First-principles data

GGA-PBE gives a sheet of Hf2SnSO5 (remark: doubtful) a VBM depth below vacuum of 5.87 eV.
rev-vdW-DF2 gives MoSeTe (P6₃mc) an a-axis lattice constant of 3.425 angstrom, a c of 13.54 angstrom, a crystallographic density Dx of 7.303 g/cm³, an average distance from each atom to its closest neighbor of 2.612 angstrom and a mean layer spacing of 6.772 angstrom.
GGA-PBE predicts that Au₃AgIn (P3m1) has an E_form of -0.07 eV per atom.
GGA-PBEsol predicts that dhcp aluminum(0001) (16.4 Å film) has a surface energy σ of 1.00 J m-2. Experiment gives Al (Fm-3m) a mean surface energy of 1.14 J/m² (at 23-32% of melting temperature, possibly oxidized surface, void annealing).
GGA-PBE predicts that VSi(010) (Amm2) (6.0 Å film) has an average distance from each atom to its closest neighbor of 2.460 angstrom, a film thickness measured between the outermost atomic centers of 4.366 angstrom and a shortest interatomic contact of 2.445 angstrom.
GLLB-SC predicts that wurtzite aluminum phosphide (P6₃mc) has a calculated band gap of 3.33 eV. Experiment gives AlP (F-43m) a band gap of 2.45 eV (300 K, indirect).
GGA-PBE predicts that a substitutional Li impurity at the Zn site in Ag₆ZnSi (Pmm2) (1 in 4) has a DOS near EF (about ±0.4 eV) of 0.285 states/eV per atom.
r²SCAN gives a substitutional Ga impurity at the Al site (site 2 of 3) in MoAl₅ (P6₃22) (1 in 30) a substitution energy of 0.46 eV.
GGA-PBEsol predicts that cadmium germanium phosphide(11-20) (R3m) (8.0 Å film) has a VBM depth below vacuum of 5.12 eV.
GGA-PBE predicts that the (100) surface of Mg5ZnO6 (C2/m) (12.8 Å film) has a CBM depth below vacuum of 2.00 eV.
HSE03 gives a 2D sheet of Sb₄SeS₅ (remark: doubtful) a VBM depth below vacuum of 6.17 eV.
vdW-DF-cx gives HfZrN₂ (P-6m2) a DOS near EF (about ±0.2 eV) of 0.256 states/eV per atom and a Fermi-surface average of vF of 6.391 10⁵ m/s.